First-principles data

transition-state theory on rev-vdW-DF2//r2SCAN+rVV10 predicts that the reaction MoOF3* + H2 → MoHF3(OH)* on amorphous HfO2 with 6.7 OH per nm², carrying the product of O-H* + MoOF4 → O-MoOF3* + HF (1.19 nm² slab cell, gas phase at 10 Pa) (remark: not checked against measurements; one patch of a glass that a learned potential made; the precursor's own reaction is doubtful; the product can fall back, so it assumes a further step that takes 1 s; with estimated vibrations) has a log₁₀ of the net reaction rate per surface site (s⁻¹) at 150 °C, side reactions ignored of -19.8, a log₁₀ of the net reaction rate per surface site (s⁻¹) at 250 °C, side reactions ignored of -18.0, a log₁₀ of the net reaction rate per surface site (s⁻¹) at 350 °C, side reactions ignored of -16.7 and a log₁₀ of the net reaction rate per surface site (s⁻¹) at 450 °C, side reactions ignored of -15.8. transition-state theory on rev-vdW-DF2//r2SCAN+rVV10 predicts that dicarbonyl(cyclopentadienyl)(ethyl)ruthenium adsorbed on a full inhibitor layer of acetic acid (bound by AcOH → C2H3O2* + ½ H2; 5.6 per nm²), less one molecule per cell, on clean TiN(100) surface (1.78 nm² slab cell, gas phase at 10 Pa) (remark: not checked against measurements; with estimated vibrations) has a log10(θ) at adsorption-desorption equilibrium for the intact molecule, 250 °C, reactions ignored of -4.9.